Calculated properties

1. Ba2Ga7Sn [P4mm]: r2SCAN+rVV10 net moment 0.0 μB per atom
2. Sc5GeAs2 [Pnma]: r2SCAN+rVV10 energy of formation -1.1 eV per atom
3. LaAu3Zn2 [P6/mmm], neutral Zn vacancy: DFT-r2SCAN change of the net moment by a vacancy 0.00 μB
4. cubic LiAl5O8 [P4332]: DFT-r2SCAN volume 9 Å³ per atom
5. monoclinic In7GaO12 [C2/c]: G₀W₀@r2SCAN (with r2SCAN's spin-orbit coupling added) calculated least direct gap by G0W0 with spin-orbit coupling 2.99 eV, calculated excess of the least direct gap over the band gap by G0W0 with spin-orbit coupling 0.04 eV
6. tetragonal Ba3Er2O5Br2 [I4/mmm]: DFT-r2SCAN (remark: 4f moments left out) net moment 0.0 μB per atom
7. TaRu4Ga3 [I4/mmm]: DFT-r2SCAN bulk modulus 244 GPa
8. tetradymite-type Bi2Te2Se [R-3m]: r2SCAN+rVV10 energy of the cheapest swap of two unlike atoms 1.46 eV
9. LiAgSiF6 [P-31c]: G₀W₀@r2SCAN (with r2SCAN's spin-orbit coupling added) calculated least direct gap by G0W0 with spin-orbit coupling 7.62 eV, calculated excess of the least direct gap over the band gap by G0W0 with spin-orbit coupling 0.02 eV
10. KLaAu2Sb2 [P-3m1]: DFT-r2SCAN energy of formation -0.9 eV per atom
11. ZrPtSn [F-43m]: r2SCAN+rVV10 density 10.47 g/cm³, energy above competing phases -252 meV/atom, cohesive energy 6.34 eV/atom
12. tetragonal AgCuHgSiSe4 [I-4]: the study of doping limits (r2SCAN, against HSE06's band edges) n-type doping limit below the conduction-band bottom 0.081 eV, p-type doping limit above the valence-band top 0.47 eV